When an orthorhombic Ca2Si(100)/cubic Si(111) stack is calculated with r²SCAN+rVV10 with HSE06 band edges, the ΔEv (Ca2Si relative to Si) is 0.432 eV and the ΔEc (Ca2Si relative to Si) is -0.00708 eV.
We ran DFT-r2SCAN on the TiGe2/InP(110) contact and found that its areal energy density of the interface is 0.733 J m-2.